formula & symmetry & system & method & remark & result \\
\hline
α-ZrNCl & Pmmn & - & LDA & doubtful & hole mass (harmonic mean over directions) 0.663 m_e \\
Ag$_{2}$AsS$_{4}$Tl & I222 & - & v2-sregTM & - & hole mass (harmonic mean over directions) 0.471 m_e \\
AuAsO4 & C2/c & - & PBEsol+D3(BJ) & - & hole mass (harmonic mean over directions) 2.389 m_e \\
C$_{4}$Li$_{3}$N$_{4}$Na & Pm & - & v2-sregTM & doubtful & hole mass (harmonic mean over directions) 5.624 m_e \\
Sn2S3Se & P-1 & sheet, 2 layers & HSE06+D3 & doubtful & hole mass (harmonic mean over directions) 0.465 m_e \\
AgCl$_{3}$Mg & R-3 & - & LDA & doubtful & hole mass (harmonic mean over directions) 2.019 m_e \\
HfSe2I2 & P-1 & - & BEEF-vdW & - & hole mass (harmonic mean over directions) 1.392 m_e \\
MoW3O8F8 & Imm2 & - & rev-vdW-DF2 & doubtful & hole mass (harmonic mean over directions) 1.750 m_e \\
PdSiS3 & C2/m & - & LDA & - & hole mass (harmonic mean over directions) 1.254 m_e \\
cadmium diiodide & R-3m & freestanding sheet, 3-layer-thick film & r2SCAN+D3(BJ)-ATM & - & hole mass (harmonic mean over directions) 0.713 m_e \\
Ir$_{4}$N$_{3}$P$_{5}$ & P1 & - & PBEsol & doubtful: the gap is so narrow that the bands may be inverted & hole mass (harmonic mean over directions) 0.281 m_e \\
BaBr$_{4}$Mg$_{2}$S$_{4}$Sr$_{3}$ & Amm2 & - & AM05 & doubtful & hole mass (harmonic mean over directions) 0.747 m_e \\
Pb$_{4}$S$_{4}$SeSn$_{4}$Te$_{3}$ & Cm & - & N12 & - & hole mass (harmonic mean over directions) 0.141 m_e \\
F$_{2}$H$_{2}$HgMgO$_{2}$ & Pm & - & SCAN & - & hole mass (harmonic mean over directions) 2.150 m_e \\
BPSe$_{4}$ & I-4 & - & r2SCAN+rVV10 & - & hole mass (harmonic mean over directions) 0.432 m_e \\
Al$_{3}$As$_{3}$In$_{2}$P$_{2}$ & C2 & - & vdW-DF & - & hole mass (harmonic mean over directions) 0.246 m_e \\
cubic RbPbBr3 & Pm-3m & - & SCAN & - & hole mass (harmonic mean over directions) 0.173 m_e \\
Cl$_{6}$InK$_{4}$Tl & C2/m & - & MS0 & doubtful & hole mass (harmonic mean over directions) 1.175 m_e \\
scandium oxide bromide & Pmmn & - & LDA & - & hole mass (harmonic mean over directions) 1.557 m_e \\
Al$_{4}$AsInP$_{4}$ & Imm2 & - & MS1 & doubtful & hole mass (harmonic mean over directions) 0.480 m_e \\
GaGeSbSe & P3m1 & freestanding sheet, number of layers: 1 & MS1 & - & hole mass (harmonic mean over directions) 0.128 m_e \\
Ba$_{4}$BrSbTe$_{2}$ & I4/mmm & - & rev-vdW-DF2 & - & hole mass (harmonic mean over directions) 0.356 m_e \\
Ba$_{4}$Cu$_{4}$SSe$_{4}$Te & P-1 & - & r2SCAN & doubtful & hole mass (harmonic mean over directions) 0.766 m_e \\
Ga$_{2}$GeS & I-42d & - & optB88-vdW & doubtful: the gap is so narrow that the bands may be inverted & hole mass (harmonic mean over directions) 0.051 m_e \\
Al$_{3}$As$_{3}$Ga$_{2}$Sb$_{2}$ & Imm2 & - & LDA & - & hole mass (harmonic mean over directions) 0.125 m_e \\
tungsten(IV) telluride & P-6m2 & freestanding sheet, number of layers: 1 & TASK & - & hole mass (harmonic mean over directions) 0.368 m_e \\
K$_{3}$Na$_{3}$Sb$_{2}$ & Cm & - & PBEsol & - & hole mass (harmonic mean over directions) 0.591 m_e \\
AgCaGaMgSe$_{4}$ & I-4 & - & PBEsol & - & hole mass (harmonic mean over directions) 1.978 m_e; shear modulus (Hill average) 8.93 GPa; Young's modulus (Hill average) 25.23 GPa; highest zone-centre vibration of the computed cell 282.5 cm⁻¹; energy of mixing from Mg2AgGaSe4 and Ca2AgGaSe4 in the I-42m structure -0.699 meV/atom; Poisson's ratio (Hill average) 0.412 \\
Br$_{6}$CsPb$_{2}$Rb & P4/mmm & - & SCAN & - & hole mass (harmonic mean over directions) 0.176 m_e \\
PdSeI2 & P-1 & - & r2SCAN & doubtful: the gap is so narrow that the bands may be inverted & hole mass (harmonic mean over directions) 0.643 m_e \\
Cd$_{2}$MgSTe$_{2}$ & Cm & - & PBEsol+D3(BJ) & doubtful & hole mass (harmonic mean over directions) 0.268 m_e \\
CdLi$_{2}$Se$_{2}$SiTe$_{2}$ & C2 & - & r2SCAN & - & hole mass (harmonic mean over directions) 1.183 m_e; shear modulus (Hill average) 14.75 GPa; Young's modulus (Hill average) 38.64 GPa; energy of mixing from Li2CdSiSe4 and Li2CdSiTe4 in the I-42m structure 6.050 meV/atom; Poisson's ratio (Hill average) 0.310; longitudinal speed of sound in a polycrystal 3.503 km/s \\